First-principles data

When an O atom (bonded to 4 Zn; 2.68 Å from the defect) at an O vacancy holding one H (charge +1; as H on metal; the missing O was bonded to 1 In and 3 Zn; nearest metals Zn at 1.7 Å, In at 1.9 Å, Zn at 2.2 Å, Zn at 2.7 Å and In at 3.3 Å) in amorphous ternary oxide containing indium and zinc in a mole ratio of 1 to 2 is calculated with r²SCAN (remark: not checked against measurements; a learned potential made the glass; without the cell's charged background, about 0.2 eV higher per unit of positive charge; with the core hole its sign may differ), the initial-state O 1s binding energy relative to the average for oxygen in the defect-free film is 0.18 eV and the initial-state oxygen 1s core-electron binding energy minus that of the same atom without the defect is -0.01 eV.
When an O atom (bonded to 3 Ga; 2.40 Å from the defect) at an O vacancy holding two H (charge 0; as two H on metals; the missing O was bonded to 3 Ga; nearest metals Ga at 1.6 Å, Ga at 2.0 Å, Ga at 2.1 Å, Ga at 3.0 Å and Ga at 3.6 Å) in amorphous form of Ga2O3 is calculated with r²SCAN (remark: not checked against measurements; a learned potential made the glass; with the core hole its sign may differ), the initial-state O 1s binding energy relative to the average for oxygen in the defect-free film is 0.10 eV and the initial-state oxygen 1s core-electron binding energy minus that of the same atom without the defect is -0.26 eV.
We ran r²SCAN on an O atom (bonded to 2 Ga and 1 Zn; 3.36 Å from the defect) at interstitial H (charge -1; as a hydroxyl; nearest metals Zn at 2.6 Å, In at 2.7 Å, Ga at 3.4 Å, Ga at 3.5 Å and Zn at 3.6 Å) in a-InGaZnO4 (low density, 5.24 g/cc) (remark: not checked against measurements; a learned potential made the glass; metals trap two of the electrons, and in HSE06 such forms are almost never as stable as charge +1; includes a lasting rearrangement of the glass; without the cell's charged background, about 0.2 eV higher per unit of positive charge; with the core hole its sign may differ) and found that its initial-state O 1s binding energy relative to the average for oxygen in the defect-free film is -0.09 eV and its initial-state oxygen 1s core-electron binding energy minus that of the same atom without the defect is -0.11 eV.
We ran r²SCAN on an O atom (bonded to 1 In, 1 Ga and 1 Zn; 2.87 Å from the defect) at an O vacancy holding one H (charge +1; as H on metal; the missing O was bonded to 4 In; nearest metals In at 2.0 Å, In at 2.0 Å, In at 2.3 Å, In at 3.6 Å and In at 3.6 Å) in amorphous mixed oxide of indium, gallium and zinc in the atomic proportions 5:1:3 (remark: not checked against measurements; a learned potential made the glass; without the cell's charged background, about 0.2 eV higher per unit of positive charge; with the core hole its sign may differ) and found that its initial-state O 1s binding energy relative to the average for oxygen in the defect-free film is -0.45 eV and its initial-state oxygen 1s core-electron binding energy minus that of the same atom without the defect is 0.04 eV.
When an O atom (bonded to 1 Ga and 3 Zn; 2.41 Å from the defect) at an O vacancy with one H 2.3 Å away (charge -1; as H on metal; the missing O was bonded to 2 Ga and 1 Zn; the metals nearest to the vacant site are Zn at 1.2 Å, Ga at 1.7 Å, Ga at 2.5 Å, Ga at 3.0 Å and Ga at 3.1 Å) in amorphous ternary oxide containing gallium and zinc in a mole ratio of 2 to 1 is calculated with r²SCAN (remark: not checked against measurements; a learned potential made the glass; metals trap two of the electrons; without the cell's charged background, about 0.2 eV higher per unit of positive charge; with the core hole its sign may differ), the initial-state O 1s binding energy relative to the average for oxygen in the defect-free film is 0.21 eV and the initial-state oxygen 1s core-electron binding energy minus that of the same atom without the defect is 0.07 eV.
We ran r²SCAN on an O atom (bonded to 2 In and 1 Zn; 3.08 Å from the defect) at an O vacancy holding two H (charge 0; as two H on metals; the missing O was bonded to 4 In; nearest metals In at 1.7 Å, In at 2.4 Å, In at 2.4 Å, In at 2.8 Å and Zn at 3.7 Å) in amorphous In-Zn oxide (In:Zn = 2:1) (remark: not checked against measurements; a learned potential made the glass; includes a lasting rearrangement of the glass; with the core hole its sign may differ) and found that its initial-state O 1s binding energy relative to the average for oxygen in the defect-free film is 0.38 eV and its initial-state oxygen 1s core-electron binding energy minus that of the same atom without the defect is 0.34 eV.
We ran r²SCAN on an O atom (bonded to 1 In, 1 Ga and 3 Zn; 2.93 Å from the defect) at interstitial H (charge -1; as H on metal; nearest metals Zn at 1.6 Å, Zn at 1.8 Å, Zn at 2.9 Å, In at 3.3 Å and Ga at 3.5 Å) in amorphous In-Ga-Zn oxide (In:Ga:Zn = 1:2:1) (remark: not checked against measurements; a learned potential made the glass; usually not the lowest form at this charge; includes a lasting rearrangement of the glass; without the cell's charged background, about 0.2 eV higher per unit of positive charge; with the core hole its sign may differ) and found that its initial-state O 1s binding energy relative to the average for oxygen in the defect-free film is 0.00 eV and its initial-state oxygen 1s core-electron binding energy minus that of the same atom without the defect is -0.23 eV.
When an O atom (neighbours Ga at 1.87 Å (which has 4 O), Zn at 2.03 Å (4 O), In at 2.19 Å (4 O); 2.61 Å from the defect) at interstitial H (charge -1; as H on metal; nearest metals Ga at 1.6 Å, In at 1.9 Å, Ga at 2.9 Å, In at 3.3 Å and Ga at 3.4 Å) in amorphous mixed oxide of indium, gallium and zinc in the atomic proportions 2:3:1 is calculated with r²SCAN (remark: not checked against measurements; a learned potential made the glass; usually not the lowest form at this charge; includes a lasting rearrangement of the glass; without the cell's charged background, about 0.2 eV higher per unit of positive charge; with the core hole its sign may differ), the initial-state O 1s binding energy relative to the average for oxygen in the defect-free film is -0.21 eV and the initial-state oxygen 1s core-electron binding energy minus that of the same atom without the defect is 0.80 eV.
When an O atom (bonded to 2 Ga and 1 Zn; 3.53 Å from the defect) at an O vacancy holding one H (charge -1; as H on metal; the missing O was bonded to 2 Ga and 1 Zn; nearest metals Ga at 1.6 Å, Ga at 1.6 Å, Zn at 2.3 Å, Ga at 2.9 Å and Ga at 3.1 Å) in amorphous ternary oxide containing gallium and zinc in a mole ratio of 5 to 1 is calculated with r²SCAN (remark: not checked against measurements; a learned potential made the glass; metals trap two of the electrons; without the cell's charged background, about 0.2 eV higher per unit of positive charge; with the core hole its sign may differ), the initial-state O 1s binding energy relative to the average for oxygen in the defect-free film is -0.66 eV and the initial-state oxygen 1s core-electron binding energy minus that of the same atom without the defect is -0.37 eV.
We ran r²SCAN on an O atom (bonded to 1 Ga and 2 Zn; 3.19 Å from the defect) at an O vacancy holding one H (charge +1; as H on metal; the missing O was bonded to 1 Ga and 2 Zn; nearest metals Ga at 1.7 Å, Zn at 2.0 Å, Zn at 2.1 Å, Ga at 3.0 Å and Zn at 3.4 Å) in amorphous ternary oxide containing gallium and zinc in a mole ratio of 1 to 2 (remark: not checked against measurements; a learned potential made the glass; without the cell's charged background, about 0.2 eV higher per unit of positive charge; with the core hole its sign may differ) and found that its initial-state O 1s binding energy relative to the average for oxygen in the defect-free film is 0.14 eV and its initial-state oxygen 1s core-electron binding energy minus that of the same atom without the defect is 0.32 eV.
We ran r²SCAN on an O atom (bonded to 4 In; 2.95 Å from the defect) at an O vacancy holding two H (charge 0; as two H on metals; the missing O was bonded to 2 In and 2 Zn; nearest metals Zn at 2.0 Å, In at 2.1 Å, Zn at 2.5 Å, In at 2.7 Å and In at 3.4 Å) in amorphous ternary oxide containing indium and zinc in a mole ratio of 1 to 1 (remark: not checked against measurements; a learned potential made the glass; the structure isn't a minimum in HSE06; with the core hole its sign may differ) and found that its initial-state O 1s binding energy relative to the average for oxygen in the defect-free film is -0.24 eV and its initial-state oxygen 1s core-electron binding energy minus that of the same atom without the defect is -0.06 eV.
When an O atom (bonded to 2 Ga and 1 Zn; 3.65 Å from the defect) at interstitial H (charge +1; as a hydroxyl; nearest metals Ga at 2.4 Å, Zn at 2.5 Å, In at 2.6 Å, In at 2.8 Å and Zn at 3.4 Å) in amorphous mixed oxide of indium, gallium and zinc in the atomic proportions 1:4:1 is calculated with r²SCAN (remark: not checked against measurements; a learned potential made the glass; without the cell's charged background, about 0.2 eV higher per unit of positive charge; with the core hole its sign may differ), the initial-state O 1s binding energy relative to the average for oxygen in the defect-free film is 0.35 eV and the initial-state oxygen 1s core-electron binding energy minus that of the same atom without the defect is 0.42 eV.
When an O atom (of a hydroxyl; neighbours Zn at 1.92 Å (which has 4 O), Zn at 1.93 Å (3 O); H at 0.994 Å; 0.99 Å from the defect) at interstitial H (charge -1; as a hydroxyl; nearest metals Zn at 2.5 Å, Zn at 2.5 Å, Zn at 2.5 Å, Zn at 2.6 Å and Zn at 3.1 Å) in amorphous ternary oxide containing indium and zinc in a mole ratio of 1 to 5 is calculated with r²SCAN (remark: not checked against measurements; a learned potential made the glass; it may ionize in a larger cell; metals trap two of the electrons, and in HSE06 such forms are almost never as stable as charge +1; without the cell's charged background, about 0.2 eV higher per unit of positive charge; with the core hole its sign may differ), the initial-state O 1s binding energy relative to the average for oxygen in the defect-free film is -0.41 eV and the initial-state oxygen 1s core-electron binding energy minus that of the same atom without the defect is -0.71 eV.
When an O atom (bonded to 1 In and 2 Zn; to 2 In and 2 Zn without the defect; 3.11 Å from the defect) at an O vacancy with two H 3.6 and 3.9 Å away (charge +2; as one H on metal and a hydroxyl; the missing O was bonded to 1 In and 3 Zn; the metals nearest to the vacant site are Zn at 1.7 Å, Zn at 2.2 Å, Zn at 2.2 Å, In at 2.5 Å and Zn at 3.0 Å) in amorphous mixed oxide of indium, gallium and zinc in the atomic proportions 2:1:3 is calculated with r²SCAN (remark: not checked against measurements; a learned potential made the glass; without the cell's charged background, about 0.2 eV higher per unit of positive charge; with the core hole its sign may differ), the initial-state O 1s binding energy relative to the average for oxygen in the defect-free film is 0.09 eV and the initial-state oxygen 1s core-electron binding energy minus that of the same atom without the defect is 0.15 eV.
We ran r²SCAN on an O atom (bonded to 1 Ga and 3 Zn; 3.27 Å from the defect) at an O vacancy holding one H (charge -1; as H on metal; the missing O was bonded to 2 Ga and 1 Zn; nearest metals Zn at 1.7 Å, Ga at 1.7 Å, Ga at 2.1 Å, Zn at 3.4 Å and Ga at 3.5 Å) in amorphous ternary oxide containing gallium and zinc in a mole ratio of 1 to 1 (remark: not checked against measurements; a learned potential made the glass; metals trap two of the electrons; without the cell's charged background, about 0.2 eV higher per unit of positive charge; with the core hole its sign may differ) and found that its initial-state O 1s binding energy relative to the average for oxygen in the defect-free film is 0.42 eV and its initial-state oxygen 1s core-electron binding energy minus that of the same atom without the defect is -0.23 eV.
We ran r²SCAN on an O atom (bonded to 3 In and 1 Zn; 3.00 Å from the defect) at an O vacancy holding one H (charge -1; as H on metal; the missing O was bonded to 1 In and 3 Zn; nearest metals Zn at 1.9 Å, Zn at 2.0 Å, Zn at 2.1 Å, In at 2.2 Å and Zn at 3.1 Å) in amorphous ternary oxide containing indium and zinc in a mole ratio of 1 to 3 (remark: not checked against measurements; a learned potential made the glass; it may ionize in a larger cell; metals trap two of the electrons, and in HSE06 such forms are almost never as stable as charge +1; without the cell's charged background, about 0.2 eV higher per unit of positive charge; with the core hole its sign may differ) and found that its initial-state O 1s binding energy relative to the average for oxygen in the defect-free film is -0.12 eV and its initial-state oxygen 1s core-electron binding energy minus that of the same atom without the defect is -0.17 eV.
We ran r²SCAN on an O atom (bonded to 1 In, 1 Ga and 2 Zn; 3.21 Å from the defect) at an O vacancy (charge 0; the missing O was bonded to 1 Ga and 2 Zn; nearest metals Ga at 1.5 Å, Zn at 1.7 Å, Zn at 2.2 Å, Zn at 3.1 Å and Zn at 3.2 Å) in amorphous mixed oxide of indium, gallium and zinc in the atomic proportions 1:1:4 (remark: not checked against measurements; a learned potential made the glass; with the core hole its sign may differ) and found that its initial-state O 1s binding energy relative to the average for oxygen in the defect-free film is 0.28 eV and its initial-state oxygen 1s core-electron binding energy minus that of the same atom without the defect is -0.01 eV.
When an O atom (bonded to 1 In, 1 Ga and 2 Zn; 2.83 Å from the defect) at an O vacancy holding one H (charge +1; as H on metal; the missing O was bonded to 3 In and 1 Zn; nearest metals In at 2.0 Å, Zn at 2.0 Å, In at 2.3 Å, In at 2.4 Å and Ga at 3.2 Å) in amorphous mixed oxide of indium, gallium and zinc in the atomic proportions 2:1:1 is calculated with r²SCAN (remark: not checked against measurements; a learned potential made the glass; without the cell's charged background, about 0.2 eV higher per unit of positive charge; with the core hole its sign may differ), the initial-state O 1s binding energy relative to the average for oxygen in the defect-free film is 0.34 eV and the initial-state oxygen 1s core-electron binding energy minus that of the same atom without the defect is 0.18 eV.
We ran r²SCAN on an O atom (bonded to 4 In; 3.04 Å from the defect) at an O vacancy (charge 0; the missing O was bonded to 4 In; nearest metals In at 1.5 Å, In at 2.2 Å, In at 2.2 Å, In at 2.5 Å and In at 3.7 Å) in amorphous ternary oxide containing indium and gallium in a mole ratio of 3 to 1 (remark: not checked against measurements; a learned potential made the glass; with the core hole its sign may differ) and found that its initial-state O 1s binding energy relative to the average for oxygen in the defect-free film is 0.69 eV and its initial-state oxygen 1s core-electron binding energy minus that of the same atom without the defect is 0.26 eV.
We ran r²SCAN on an O atom (bonded to 2 In and 2 Zn; 3.86 Å from the defect) at interstitial H (charge -1; as H on metal; nearest metals Zn at 1.9 Å, In at 1.9 Å, In at 2.1 Å, In at 3.1 Å and In at 3.2 Å) in amorphous mixed oxide of indium, gallium and zinc in the atomic proportions 3:1:1 (remark: not checked against measurements; a learned potential made the glass; usually not the lowest form at this charge; includes a lasting rearrangement of the glass; without the cell's charged background, about 0.2 eV higher per unit of positive charge; with the core hole its sign may differ) and found that its initial-state O 1s binding energy relative to the average for oxygen in the defect-free film is -0.32 eV and its initial-state oxygen 1s core-electron binding energy minus that of the same atom without the defect is -0.03 eV.
We ran r²SCAN on an O atom (bonded to 1 In, 1 Ga and 2 Zn; 2.89 Å from the defect) at interstitial H (charge -1; as a hydroxyl; nearest metals Zn at 2.3 Å, Zn at 2.3 Å, Zn at 2.6 Å, Zn at 2.7 Å and In at 2.8 Å) in amorphous mixed oxide of indium, gallium and zinc in the atomic proportions 1:3:6 (remark: not checked against measurements; a learned potential made the glass; metals trap two of the electrons, and in HSE06 such forms are almost never as stable as charge +1; without the cell's charged background, about 0.2 eV higher per unit of positive charge; with the core hole its sign may differ) and found that its initial-state O 1s binding energy relative to the average for oxygen in the defect-free film is -0.18 eV and its initial-state oxygen 1s core-electron binding energy minus that of the same atom without the defect is -0.16 eV.
We ran r²SCAN on an O atom (bonded to 4 Zn; 2.90 Å from the defect) at an O vacancy holding one H (charge +1; as H on metal; the missing O was bonded to 2 Ga and 1 Zn; nearest metals Ga at 1.7 Å, Zn at 2.0 Å, Ga at 2.9 Å, Zn at 3.1 Å and Ga at 3.4 Å) in amorphous Ga-Zn oxide (Ga:Zn = 1:5) (remark: not checked against measurements; a learned potential made the glass; without the cell's charged background, about 0.2 eV higher per unit of positive charge; with the core hole its sign may differ) and found that its initial-state O 1s binding energy relative to the average for oxygen in the defect-free film is 0.23 eV and its initial-state oxygen 1s core-electron binding energy minus that of the same atom without the defect is 0.08 eV.
When an O atom (bonded to 1 In and 2 Ga; 2.79 Å from the defect) at an O vacancy (charge +2; the missing O was bonded to 3 Ga; nearest metals Ga at 2.0 Å, Ga at 2.1 Å, Ga at 2.2 Å, In at 3.2 Å and Ga at 3.7 Å) in amorphous In-Ga oxide (In:Ga = 1:2) is calculated with r²SCAN (remark: not checked against measurements; a learned potential made the glass; includes a lasting rearrangement of the glass; without the cell's charged background, about 0.2 eV higher per unit of positive charge; with the core hole its sign may differ), the initial-state O 1s binding energy relative to the average for oxygen in the defect-free film is -0.32 eV and the initial-state oxygen 1s core-electron binding energy minus that of the same atom without the defect is -0.28 eV.
We ran r²SCAN on an O atom (bonded to 1 In and 2 Ga; 3.74 Å from the defect) at an O vacancy holding one H (charge +1; as H on metal; the missing O was bonded to 1 In and 2 Ga; nearest metals Ga at 1.9 Å, In at 2.3 Å, Ga at 2.8 Å, In at 3.5 Å and In at 3.6 Å) in amorphous ternary oxide containing indium and gallium in a mole ratio of 1 to 1 (remark: not checked against measurements; a learned potential made the glass; without the cell's charged background, about 0.2 eV higher per unit of positive charge; with the core hole its sign may differ) and found that its initial-state O 1s binding energy relative to the average for oxygen in the defect-free film is -0.01 eV and its initial-state oxygen 1s core-electron binding energy minus that of the same atom without the defect is -0.06 eV.
When an O atom (bonded to 2 In and 1 Ga; 3.69 Å from the defect) at an O vacancy (charge +2; the missing O was bonded to 2 In and 1 Ga; nearest metals In at 2.0 Å, Ga at 2.1 Å, In at 2.7 Å, Zn at 3.1 Å and Ga at 3.1 Å) in amorphous In-Ga-Zn oxide (In:Ga:Zn = 4:1:1) is calculated with r²SCAN (remark: not checked against measurements; a learned potential made the glass; without the cell's charged background, about 0.2 eV higher per unit of positive charge; with the core hole its sign may differ), the initial-state O 1s binding energy relative to the average for oxygen in the defect-free film is -0.09 eV and the initial-state oxygen 1s core-electron binding energy minus that of the same atom without the defect is 0.13 eV.
When an O atom (bonded to 3 Ga; 2.87 Å from the defect) at an O vacancy (charge +2; the missing O was bonded to 3 Ga; nearest metals Ga at 2.0 Å, Ga at 2.0 Å, Ga at 2.3 Å, Ga at 2.8 Å and Ga at 3.0 Å) in amorphous ternary oxide containing indium and gallium in a mole ratio of 1 to 5 is calculated with r²SCAN (remark: not checked against measurements; a learned potential made the glass; without the cell's charged background, about 0.2 eV higher per unit of positive charge; with the core hole its sign may differ), the initial-state O 1s binding energy relative to the average for oxygen in the defect-free film is 0.43 eV and the initial-state oxygen 1s core-electron binding energy minus that of the same atom without the defect is 0.48 eV.
We ran r²SCAN on an O atom (bonded to 3 In and 1 Ga; to 2 In and 1 Ga without the defect; 2.53 Å from the defect) at interstitial H (charge -1; as H on metal; nearest metals Ga at 1.7 Å, In at 1.9 Å, In at 2.9 Å, In at 3.2 Å and Ga at 3.6 Å) in amorphous In-Ga oxide (In:Ga = 2:1) (remark: not checked against measurements; a learned potential made the glass; usually not the lowest form at this charge; without the cell's charged background, about 0.2 eV higher per unit of positive charge; with the core hole its sign may differ) and found that its initial-state O 1s binding energy relative to the average for oxygen in the defect-free film is -0.20 eV and its initial-state oxygen 1s core-electron binding energy minus that of the same atom without the defect is -0.03 eV.
When an O atom (bonded to 1 In, 1 Ga and 1 Zn; 3.36 Å from the defect) at an O vacancy with one H 2.0 Å away (charge -1; as H on metal; the missing O was bonded to 3 In and 1 Ga; the metals nearest to the vacant site are Ga at 1.8 Å, In at 1.8 Å, In at 2.2 Å, In at 2.4 Å and Ga at 3.8 Å) in amorphous mixed oxide of indium, gallium and zinc in the atomic proportions 3:2:1 is calculated with r²SCAN (remark: not checked against measurements; a learned potential made the glass; it may ionize in a larger cell; metals trap two of the electrons, and in HSE06 such forms are almost never as stable as charge +1; without the cell's charged background, about 0.2 eV higher per unit of positive charge; with the core hole its sign may differ), the initial-state O 1s binding energy relative to the average for oxygen in the defect-free film is 0.00 eV and the initial-state oxygen 1s core-electron binding energy minus that of the same atom without the defect is -0.02 eV.
When an O atom (bonded to 4 In; to 3 In without the defect; 2.77 Å from the defect) at an O vacancy holding one H (charge +1; as H on metal; the missing O was bonded to 3 In; nearest metals In at 2.0 Å, In at 2.0 Å, In at 2.2 Å, Zn at 3.3 Å and In at 3.6 Å) in amorphous ternary oxide containing indium and zinc in a mole ratio of 5 to 1 is calculated with r²SCAN (remark: not checked against measurements; a learned potential made the glass; without the cell's charged background, about 0.2 eV higher per unit of positive charge; with the core hole its sign may differ), the initial-state O 1s binding energy relative to the average for oxygen in the defect-free film is 0.45 eV and the initial-state oxygen 1s core-electron binding energy minus that of the same atom without the defect is 0.31 eV.
When an O atom (bonded to 4 In; to 3 In without the defect; 2.75 Å from the defect) at an O vacancy holding two H (charge 0; as two H on metals; the missing O was bonded to 4 In; nearest metals In at 2.0 Å, In at 2.2 Å, In at 2.3 Å, In at 2.4 Å and In at 3.3 Å) in amorphous form of In2O3 is calculated with r²SCAN (remark: not checked against measurements; a learned potential made the glass; with the core hole its sign may differ), the initial-state O 1s binding energy relative to the average for oxygen in the defect-free film is 0.06 eV and the initial-state oxygen 1s core-electron binding energy minus that of the same atom without the defect is -0.15 eV.
When an O atom (of a hydroxyl; neighbours Zn at 1.96 Å (which has 4 O), Zn at 1.96 Å (4 O), Zn at 2.19 Å (5 O); H at 0.978 Å; 0.98 Å from the defect) at interstitial H (charge +1; as a hydroxyl; nearest metals Zn at 2.4 Å, Zn at 2.5 Å, Zn at 2.5 Å, In at 2.6 Å and In at 3.0 Å) in amorphous In-Ga-Zn oxide (In:Ga:Zn = 2:1:2) is calculated with r²SCAN (remark: not checked against measurements; a learned potential made the glass; includes a lasting rearrangement of the glass; without the cell's charged background, about 0.2 eV higher per unit of positive charge; with the core hole its sign may differ), the initial-state O 1s binding energy relative to the average for oxygen in the defect-free film is 0.65 eV and the initial-state oxygen 1s core-electron binding energy minus that of the same atom without the defect is 0.26 eV.
We ran r²SCAN on an O atom (bonded to 2 In and 1 Ga; 2.80 Å from the defect) at an O vacancy holding one H (charge +1; as H on metal; the missing O was bonded to 2 In and 1 Ga; nearest metals Ga at 2.0 Å, In at 2.3 Å, In at 2.7 Å, Zn at 3.7 Å and Ga at 3.8 Å) in amorphous mixed oxide of indium, gallium and zinc in the atomic proportions 10:1:1 (remark: not checked against measurements; a learned potential made the glass; without the cell's charged background, about 0.2 eV higher per unit of positive charge; with the core hole its sign may differ) and found that its initial-state O 1s binding energy relative to the average for oxygen in the defect-free film is 0.11 eV and its initial-state oxygen 1s core-electron binding energy minus that of the same atom without the defect is 0.13 eV.